Simulation summary

MoHF⁻ formation by electron attachment to gas-phase MoH₂F with loss of a neutral hydrogen atom by ωB97M-V//ωB97X-D3(BJ) (remark: not checked against measurements) -> thermochemical threshold energy at 0 K 1.37 eV
gas-phase dissociative electron attachment e⁻ + GeMe2Cl2 → GeMeCl2⁻ + CH3 by B2GP-PLYP-D3(BJ)//ωB97X-D3(BJ) (remark: not checked against measurements) -> thermochemical threshold energy at 0 K 0.51 eV
gas-phase ion-pair formation e⁻ + AsCl2(NHMe) → AsCl2⁻ + NHMe⁺ (rearranged) + e⁻ by r2SCAN-D4//ωB97X-D3(BJ) (remark: not checked against measurements; a ground state's spin is unsure) -> thermochemical threshold energy at 0 K 7.15 eV
reaction CClBr₃(g) + e⁻ → CBr₃⁺(g) + Cl⁻(g) + e⁻ by CCSD(T)//ωB97X-D3(BJ) (remark: not checked against measurements) -> thermochemical threshold energy at 0 K 7.20 eV